Computed values

| compound | symmetry | functional | calculated energy band gap [eV] | measured |
|---|---|---|---|---|
| LiAu7Al2 intermetallic | No. 139 | HSE06 hybrid DFT | 0.00 | - |
| ullmannite-type PdSbTe | - | DFT (PBEsol) | 0.00 | PdSbTe (cobaltite type): band gap = 0 eV (a metal, no gap) |
| CdAlSbS | Pca21 | DD-r2SCANH with spin-orbit coupling | 2.10 | - |
| calcium lutetium telluride (CaLu2Te4) | No. 10 | HSE06 hybrid DFT | 1.22 | - |